Calculated properties

compound & system & functional & remark & core-level Ru 3d5/2 binding energy (from the Fermi level, calibrated to one measured line) [eV] & core-level Ru 3d5/2 binding-energy shift (relative to the substrate's own line) [eV] \\
\hline
clean Ru(0001) & surface Ru atom (bonded to 9 Ru, and to C of the adsorbate; level with the adsorbate-free surface's top heavy atom; one of 3 alike) beside the adsorbed product of the step Ru(dmbd)(CO)3 → C9H9O3Ru* + H* (Ru(dmbd)(CO)3 dissociates at a C-H bond of one of the diene's methyls; dmbd = 2,3-dimethylbutadiene), coverage 0.99 per nm² & RPBE ΔSCF on r²SCAN+rVV10 geometries & its lab check passed, but had no case like this; the product may have lower forms & 279.73 & -0.26 \\